Calculated properties

- ScPdCu2Ni2 in Imm2: AM05 density of states within about 0.4 eV of the Fermi level 0.800 states/eV per atom, energy of mixing from ScPdNi4 and ScPdCu4 in the F-43m structure -10.62 meV/atom
- HfTiN2O in I4mm: r2SCAN calculated smallest direct gap 1.786 eV
- Ru2NiGa in P4/mmm: HSE06 elastic Debye temperature 494.7 K
- IrAgCuAl in F-43m: LDA volume 13.5 Å³ per atom
- YCuOTe in P4/nmm, at 5 GPa: AM05 calculated smallest direct gap 1.944 eV
- Al2Te5 in Cmc21: HSE06+D3 calculated band gap 1.62 eV
- PtSiP2 in P-4m2: LDA formation energy -0.35 eV per atom
- In2GaAlAs4 in R3m: HSE06 calculated smallest direct gap 0.794 eV
- In4AlP3N2 in Cm: MS-PBEl volume 20.4 Å³ per atom
- Heusler Co2FeSi, +0.75% biaxial strain in the (001) plane: r2SCAN (remark: without LO-TO splitting) highest zone-center phonon 328 cm⁻¹
- Ta4AuC2As in P-6m2: PET-OMat-S (machine-learned potential) bulk modulus 206 GPa
- BaSr2ZrAl2O9 in P-3m1, -1% biaxial strain in the (0001) plane: r²SCAN+SOC volume 12.1 Å³ per atom